DFT results

Task: estimate the DFT-PBE result for Bi2InBa (space group Imm2).
Answer: formation energy -0.47 eV atom⁻¹

Task: estimate the HSE06+D3 result for Nb3SBr7 (space group P3m1).
Answer: formation energy -1.12 eV atom⁻¹

Q: What does DFT-r2SCAN give for Pb2Ir9La3B4 (space group P6/mmm)?
A: The formation energy is -0.60 eV atom⁻¹.

Task: estimate the DFT-PBE result for Li2EuSiO4 (space group I-42m).
Answer: formation energy -2.63 eV atom⁻¹

Q: What does DFT-r2SCAN give for CrNiLi4N4 (space group P2/c)?
A: The formation energy is -0.43 eV atom⁻¹.

Q: What does r2SCAN+rVV10 give for AuK2AsS4 (space group P21/m)?
A: The formation energy is -0.75 eV atom⁻¹.

Q: What does DFT-r2SCAN give for BiTl2Na (space group P4/mmm)?
A: The formation energy is -0.16 eV atom⁻¹.

Q: What does optB86b-vdW give for NbNaSe2 (space group P63/mmc)?
A: The formation energy is -1.05 eV atom⁻¹.